Calculated properties

polar orthorhombic (Pca21) ZrO2 with Sn on 6.25% of the cation sites, (111) film at +2% biaxial strain, one quasi-random Zr30Sn2O64 cell; DFT-LDA (remark: not checked against measurements); lattice constant a 5.270 Å; lattice constant b 5.050 Å; lattice constant c 5.061 Å
a-C:H (36 at.% H, C96H54), reaction C=C + NH3 → C(NH2)-CH of one molecule with one C=C bond, at one 1.35 Å bond picked for a low transition state and for a low product, with the attacked C bonded to 1 H and 2 C, and the double bond's other C to 1 H and 2 C at angles of 118° and 126° to the bond; r2SCAN+rVV10 (remark: not checked against measurements; the glass is a bond-switching model); energy of the molecule beside the bond before it reacts (relative to the free gas and the empty glass) -0.48 eV
bilayer of MoSiGeN4 (N-Ge-N-Mo-N-Si-N from the bottom) on MoSi2N4 in AbBcBbA BaAcAaB stacking, stacking written from the bottom layer up, anion sites capitalized, lattice mismatch fully accommodated by strain; rev-vdW-DF2 (remark: not checked against measurements); valence band maximum relative to the vacuum above -4.853 eV; conduction band minimum relative to the vacuum above -3.942 eV
Si(111), with one Cl on each top Si atom, etch step (*Si)2SiCl2 + Cl2(g) → (*Si)SiCl3 + *SiCl (Cl2 breaking the Si-Si back bond; once the site has reacted with 1 Cl2), 1.15 nm² cell; r2SCAN+rVV10 (remark: not checked against measurements; an adsorbed atom starts beneath the surface; includes the strain of a crowded layer); adsorption energy before reaction (negative if bound) -0.20 eV
clean Si(001)-2×1, calculated in a cell of four dimers, neutral S atom on Si's site, 1.18 nm² cell; RPBE//r2SCAN+rVV10 (remark: r2SCAN+rVV10 missed its lab check; the dopant has lost some of that site's bonds); segregation energy from the ninth atomic layer to the sixth atomic layer (negative if favourable) -0.21 eV
amorphous In-Ga-Zn oxide (In:Ga:Zn = 5:1:3), O atom (bonded to 2 In and 1 Zn; 3.89 Å from the defect) at an O vacancy (charge +2; the missing O was bonded to 1 In, 1 Ga and 1 Zn; nearest metals Ga at 1.8 Å, Zn at 2.1 Å, In at 2.4 Å, Zn at 3.3 Å and In at 3.4 Å); r2SCAN meta-GGA (remark: not checked against measurements; a learned potential made the glass; without the cell's charged background, about 0.2 eV higher per unit of positive charge; with the core hole its sign may differ); initial-state O 1s binding-energy shift (relative to its element's mean in the defect-free film) -0.27 eV; initial-state O 1s binding-energy shift (relative to the same atom without the defect) -0.19 eV
bare wurtzite ZnO(10-10), ordered monolayer of the carboxylic acid C19H38O2 (R-COOH → RCOO* + H*, R = octadecyl, H* on a surface anion), 3.98 molecules/nm², 2 per cell; rev-vdW-DF2; number of gauche bonds in the tails 0 per cell; mean number of bonds to the surface 1.5 per molecule; mean bond length from the molecule's O to the surface's Zn 1.97 Å
the reaction AlH(iPr-amd)* → AlH* + iPr-amd* on Al-terminated NiAl(100), iPr-amd: N,N'-diisopropylacetamidinate; rev-vdW-DF2 (remark: this method puts whole depositions too far uphill); reaction energy (each species adsorbed separately) -0.34 eV
reaction Co(tmeda)Cl2* → Co(CH3N(CH2)CH2CH2N(CH3)CH3)Cl2* + H* on Co/Si-terminated CoSi(100) precovered with 5.1 CH3 per nm², 1.56 nm² cell, tmeda: tetramethylethylenediamine; RPBE//rev-vdW-DF2 (remark: the barrier may be too low, as DFT didn't follow the whole path; the clean surface was searched harder than the layer; it binds differently on the clean surface); energy of the transition state less that on the clean surface, both relative to the gas 2.09 eV
amorphous Ga2O3 (a-Ga2O3), Ga atom (neighbours O at 1.83, 1.83 and 1.94 Å; H at 1.58 Å; nearest metal Ga at 3.05 Å; 1.58 Å from the defect) at an O vacancy holding one H (charge +1; as H on metal; the missing O was bonded to 3 Ga; nearest metals Ga at 1.9 Å, Ga at 2.2 Å, Ga at 2.6 Å, Ga at 2.7 Å and Ga at 2.9 Å); HSE06 on r2SCAN geometries (remark: such values missed their lab check; a learned potential made the glass; the sign means little, as η is near 1); quadrupole coupling C_Q of ⁷¹Ga -27.2 MHz; field-gradient asymmetry η 0.91
Re in P6_3/mmc, mode I cleavage on (11-20); r2SCAN meta-GGA (remark: this method missed its lab check; in r2SCAN the structure is unstable, or nearly so, even before it's strained; leaves out plastic flow and lattice trapping); Griffith mode-I fracture toughness (lowest over the crack front's directions) 1.82 MPa m^0.5; Griffith mode-I fracture toughness (highest over the crack front's directions) 1.86 MPa m^0.5
MoN in Pnma, P interstitial defect (P_i), other low-energy position, P in place of a host N pushed off-site, P neighbors Mo ×6 and N ×7, P offset 0.07 Å from the nearest regular N lattice site; r2SCAN meta-GGA; Bader charge of P -0.91 e; Bader volume of P 13.4 Å³
Al occupying an interfacial Si site in the coincidence-matched Si-terminated CoSi2(111)/β-Si3N4(0001) heterostructure, A = 0.49 nm² per solute, coincidence lattice of 4:1 surface meshes, azimuthal rotation 0°, Si3N4 strained by -1.2% and -1.2%; DFT (PBEsol) (remark: the same calculation in r2SCAN missed its lab check; an idealized interface, with no sites tried inside the Si3N4; depends on the coverage, as the cell is narrow; the fracture surfaces are metastable; holds only for this coverage, as the guest rebuilds the face; includes a transfer of charge that parted faces wouldn't have); Rice-Wang change in the work of separation per solute atom (negative if embrittling) (solute on the Si3N4 fracture surface) 0.39 eV
bare α-quartz SiO2(0001), closed by siloxane bridges, reaction SiH(NMe2)3 → SiH(NMe2)2* + NMe2* (dissociative adsorption), 1.44 nm² cell; HSE06-D3(BJ)//r2SCAN+rVV10 with a ωB97M-V cluster correction (remark: r2SCAN+rVV10 missed its lab check on barriers; another bond may react more easily; may be largely strain); reverse barrier 0.12 eV
reaction H2O* + O* → 2 OH* on Al/Cu-terminated η2-CuAl(001) (axes b < c < a); optB88-vdW//rev-vdW-DF2 (remark: the same calculation in rev-vdW-DF2 missed its lab check); activation barrier from the separately adsorbed reactants 0.20 eV
vanadium at the (11-22)[1-100] symmetric tilt grain boundary in hcp ruthenium, area per solute atom of 0.95 nm²; DFT (PBEsol) (remark: the same calculation in r2SCAN missed its lab check); segregation energy from a substitutional site in bulk Ru (negative if bound) (most stable site) -0.11 eV
o-HfO2 in Pca2_1, C-for-O substitution (C_O), O site surrounded by 4 Hf atoms averaging 2.18 Å away, m_tot(q = -1) = 1 μB, m_tot(q = -2) = 0 μB; HSE06 hybrid DFT (remark: from an extrapolated curve; such barriers missed their lab check, and real ones can be far lower); classical capture barrier from the configuration-coordinate curves (hole capture at charge -2) 1.13 eV
N in-diffusion saddle point at the (100)-oriented Rh surface, the weakest-bound atom of a 10.4 N atoms/nm² adlayer (6 per cell), others kept on the surface, between its most stable site within 2.15 Å below the surface and that 2.15–4.3 Å deep; rev-vdW-DF2 (remark: a whole plane shifted sideways, so it may depend on the slab's size); largest displacement of a host atom (in the cell, from all its N atoms together) 1.26 Å; strain energy of the host lattice (in the cell, from all its N atoms together) 5.15 eV
gaseous Re(SiH3)Cl4; ωB97X-D3(BJ); dipole moment 1.48 D
AuAl2 in Fm-3m, unsupported Ø 0.77 nm nanowire with [110] axial orientation, made, 11 atoms/cell, cell formula Al7Au4; RPBE on rescaled r2SCAN geometries; density of states at the Fermi level 0.393 states/(eV atom)
Mo in Im-3m, Cu-F pair (Cu on Mo's site and F off-centre on a vacant Mo site), 108-site supercell, 2.58 Å apart, on lattice sites 2.73 Å apart, sharing 1 host neighbour, F beside 4 Mo; RPBE on rescaled r2SCAN geometries (remark: the same calculation in r2SCAN missed its lab check on indium's pairs in Cu and Ag; may include binding to the vacancy beside F; the interaction reaches far, so further shells and periodic images may matter); binding energy (positive if they attract) 0.507 eV
GaAl7N8 in Cm, Ir on Al's site, an ordered alloy, on the 4b site with 4 N neighbours at a mean 1.89 Å; HSE06 hybrid DFT; zero phonon line (electron capture at charge +1) 3.04 eV; relaxation energy (electron capture at charge +1) 0.70 eV; mean phonon energy (electron capture at charge +1) 88 meV; lower bound on the Huang Rhys factor (electron capture at charge +1) 8.0; classical barrier to nonradiative capture (electron capture at charge +1) 1.95 eV; emission peak if radiative (electron capture at charge +1) 2.34 eV
aqueous H2O2/F⁻ oxidation of the edge SiH2-Si bond on an H-terminated Si10 cage representing Si(100), stepwise oxidation mechanism, with 3 additional explicit waters, etchant as a preformed complex at 1 M; LC-ωPBE-D3(BJ)/SMD//B3LYP-D4 (remark: this method missed its lab check); Gibbs energy barrier at 25 °C (largest rise from the reactants or any minimum reached first) 124.2 kJ/mol; log10 of the Eyring rate per bond in s⁻¹ (25 °C, 1 mol/L of preassociated etchant) -9.0
InP, Cd-C pair (Cd_In–C_P), charge -1, spin 1/2, about C3v symmetry, nucleus: P with 4 In at 2.55 to 2.61 Å, 3.93 Å from the atom with the most spin, mean of 3 alike; HSE06 hybrid DFT (remark: the isotropic part lacks core polarization); principal ³¹P hyperfine value (smallest in size) 27.3 MHz; principal ³¹P hyperfine value (middle in size) 27.8 MHz; principal ³¹P hyperfine value (largest in size) 72.2 MHz
monoclinic ZrO2 in P2_1/c, Nb-C pair (Nb_Zr–C_O), charge -2, at a 4-fold site of O, C1 symmetry, atom: the defect's C, with 1 Nb, 3 Zr and 2 O as neighbours; r2SCAN meta-GGA; single-atom (Einstein) wavenumber (stiffest axis, with all other atoms held) 754 cm-1; single-atom (Einstein) wavenumber (middle axis, with all other atoms held) 613 cm-1; single-atom (Einstein) wavenumber (softest axis, with all other atoms held) 542 cm-1
an extra Ir atom in amorphous Ga2O3, charge +2, Fermi level at mid-gap, mean over cells' lowest sites; HSE06 on r2SCAN geometries (remark: not checked against measurements; a learned potential made the glass; charge or spin leaves the guest in some cells; an electronic state is unsure; the glass settled further in some cells); solution energy (against a free Ir atom) -5.52 eV
surface reaction CH3CH(CH3)O_ads → CH3C(CH3)O_ads + H_ads on C54-type TiSi2(131) terminated by both Si and Ti atoms (axis convention a < b < c); harmonic transition-state theory on optB88-vdW//rev-vdW-DF2 (remark: the same calculation in rev-vdW-DF2 missed its lab check on barriers); log10 of the forward rate constant in s⁻¹ (200 °C) 2.5; log10 of the forward rate constant in s⁻¹ (300 °C) 4.3; log10 of the forward rate constant in s⁻¹ (400 °C) 5.6; log10 of the backward rate constant in s⁻¹ (300 °C, per site at unit coverages) 8.1
single Ni atom adsorbed on the Al(111) surface at a biaxial tensile strain of 1.5%; r2SCAN+rVV10; energy change on exchange with a surface atom -1.210 eV
gaseous AlH2I, name: dihydridoiodoaluminium; binary-encounter-Bethe (BEB) theory on G0W0 levels//ωB97X-D3(BJ) (remark: not checked against measurements); total electron-impact ionization cross section at 100 eV 8.51 Å²; total electron-impact ionization cross section at 200 eV 6.07 Å²; total electron-impact ionization cross section at 500 eV 3.28 Å²; total electron-impact ionization cross section at 1000 eV 1.92 Å²
amorphous multicomponent oxide with In, Ga and Zn cations in a mole ratio of 3:2:1, In atom (bonded to 5 O; 3.56 Å from the defect) at interstitial H (charge -1; as a hydroxyl; nearest metals Ga at 2.4 Å, In at 2.5 Å, In at 2.8 Å, In at 3.0 Å and In at 3.6 Å); HSE06 on r2SCAN geometries (remark: such values missed their lab check, which had only other elements; a learned potential made the glass; it may ionize in a larger cell; metals trap two of the electrons, and in HSE06 such forms are almost never as stable as charge +1); quadrupole coupling C_Q of ¹¹⁵In -223 MHz
amorphous Al2O3 with one added Pt atom, 0 charge state, average over supercells; r2SCAN meta-GGA (remark: a learned potential made the glass); Bader charge of Pt (at the start of migration) -0.31 e; net spin moment (at the start of migration) 0.0 μB; distance from Pt to its nearest atom (at the start of migration) 2.06 Å; strain energy of the glass (at the start of migration) 1.15 eV
wurtzite GaN in P63mc, Rh on Ga's site, charge -1, spin 3/2, about C3v symmetry, nucleus: Ga with 4 N at 1.90 to 1.97 Å, 3.19 Å from the atom with the most spin, mean of 3 alike; DD-PBE0 on HSE06 geometries; quadrupole coupling eQVzz/h of ⁶⁹Ga -13.4 MHz; net spin on the atom (in its Voronoi cell) 0.007 electrons